DFT results

[r2SCAN meta-GGA] Hf2VIn (P4/mmm): magnetisation μ0M = 0.25 T, P(EF) = -48 %